Computed values

r²SCAN on r²SCAN+rVV10 geometries run on GaN(101̄0) (clean surface), C atom (in CH3Ga; bonded to 3 H and Ga) of reacted GaMe3 (split into CH3Ga (on Ga and N) and 2 × CH3 (on Ga)), adsorbate coverage of 1.01 per nm² (remark: other products may be lower) finished: Q_Bader of C (ground state) = -0.41 e, Bader charge of C with the core hole (hole charge included) = -1.22 e, core-hole-induced increase in the adsorbate's Bader electron count (overestimates CT) = 0.35